ordered CdS0.6Se0.4 [I-4m2] was studied in GGA-PBEsol, where its hole mass (harmonic mean over directions) equals 0.224 m_e. Within r²SCAN, smithsonite (ZnCO3) [R-3c] (+1.6% biaxial strain in the (0001) plane, other dimensions held) is found to have a hole mass (harmonic mean over directions) of 1.718 m_e, an energy relative to the unstrained cell of 5.502 meV/atom and a mean in-plane stress, positive in tension of 5.676 GPa.